Calculated properties

Ba<sub>3</sub>Y<sub>2</sub>O<sub>6</sub> (No. 139), F substituting for O (FO), site 8g at 0 0.5 0.08, in the growth that favours it most by r2SCAN with HSE06 band edges (remark: further charges may be stable) => formation energy with Fermi level in mid gap -1.21 eV
monoclinic rubidium tantalate, vanadium substituting for Ta, site 4i at 0.26 0 0.7, in the growth that favours it most by r2SCAN with HSE06 band edges => formation energy with Fermi level in mid gap 1.02 eV